Computed values

According to DFT (r2SCAN), La2ZrIr3Ge4 (space group #115) has a mean Bader charge (La) of 1.60 e, a mean Bader charge (Zr) of 1.50 e, a mean Bader charge (Ir) of -1.33 e and a mean Bader charge (Ge) of -0.17 e. At the DFT (r2SCAN) level, Fe2Ni6Rh (space group C2/m) shows a resistivity times mean free path along worst axis of 12.7 ×10⁻¹⁶ Ω m² and a spin polarisation of current of 74 %. According to DFT (r2SCAN), Ca5Ge2Si (space group I4/mcm) has an absorption of a small sphere in water (400 to 700 nm) of 13 μm²/μm³ and an absorption of a small sphere in water (700 to 1350 nm) of 2.8 μm²/μm³. At the hybrid DFT (HSE06) level, CoSc2TiO6 (space group #146) shows a calculated least direct gap of 4.02 eV.